DFT results

Tl2Hg3S4 (C2/c) by r2SCAN meta-GGA => a 11.794 Å, b-axis length 6.751 Å, c lattice constant 13.316 Å, unit-cell angle β 114.00 degrees
C15 TaV2 by r²SCAN+D4 => a 7.088 Å; vs experimental value: a = 7.16 Å (MgCu2 type, neutron diffraction)
γ-CuBr (#216) by OFR2 => a 5.587 Å; vs experimental value: a = 5.69 Å (zinc blende, 300 K, X-ray diffraction)
hexagonal GaN by MS2 => a 3.191 Å, c lattice constant 5.195 Å; vs experimental value: a = 3.189, c = 5.186 Å (hexagonal)